Simulation summary

WC run on TlGeVCl6 [P312] finished: max. atomic spin moment m_s = 1.981 Bohr magnetons